Calculated properties

* tetragonal WSi2 (101)/hexagonal Zr (0001): r2SCAN+rVV10 work of separation 4.23 J/m^2, d_min (film–substrate) 2.63 angstrom, contact potential across the interface 0.80 eV
* hexagonal YCu5 (0001)/trigonal PtSe2 (0001): r2SCAN+rVV10 work of separation 1.54 J/m^2, d_min (film–substrate) 2.32 angstrom, contact potential across the interface -0.82 eV
* orthorhombic TiGe2 (111)/hexagonal Cr2AlC (0001): r2SCAN+rVV10 work of separation 3.80 J/m^2, d_min (film–substrate) 2.31 angstrom, contact potential across the interface -0.26 eV
* orthorhombic Bi2GeO5 (100)/tetragonal Ba3SiO5 (110): r2SCAN+rVV10 work of separation 1.50 J/m^2, d_min (film–substrate) 2.13 angstrom, dipole potential step across the interface 1.68 eV
* tetragonal HgCdTe2 (100) [zincblende (110)]/monoclinic Pb2O3 (100): r2SCAN+rVV10 work of separation 0.32 J/m^2, d_min (film–substrate) 2.27 angstrom, dipole potential step across the interface 0.79 eV
* Ru (0001)/polar orthorhombic hafnia-type ZrO2 (110) interface: r2SCAN+rVV10 (remark: this method failed a lab check: a work of adhesion's change between two substrates) work of separation 1.94 J/m^2, work of adhesion Wad (at most 2γ_metal) 1.94 J/m^2, wetting angle 114 deg
* face-centered cubic Rh (100)/fcc Cu (100): r2SCAN+rVV10 work of separation 3.95 J/m^2, d_min (film–substrate) 2.38 angstrom, contact potential across the interface 0.62 eV
* Sc (0001)/NbB (111) interface: r2SCAN+rVV10 work of separation 3.87 J/m^2, work of adhesion Wad (at most 2γ_metal) 3.00 J/m^2, wetting angle 0 deg, vertical distance across the interface 1.89 angstrom
* monoclinic Ni5Ge3 (100)/cubic GaN (100): r2SCAN+rVV10 (remark: this method failed a lab check: work of separation) work of separation 3.85 J/m^2
* hexagonal CdS (10-10)/tetragonal SnO2 (110): r2SCAN+rVV10 work of separation 1.21 J/m^2, closest approach of atoms across the junction 2.17 angstrom, potential energy step across the interfacial dipole layer -0.99 eV
* monoclinic AlNbO4 (110)/cubic Bi2Sn2O7 (110): r2SCAN+rVV10 work of separation 1.19 J/m^2, d_min (film–substrate) 1.85 angstrom, dipole potential step across the interface 0.87 eV
* In (101)/MoN (10−11) interface: r2SCAN+rVV10 work of separation 2.13 J/m^2, work of adhesion Wad (at most 2γ_metal) 1.03 J/m^2, wetting angle 0 deg, vertical distance across the interface 2.15 angstrom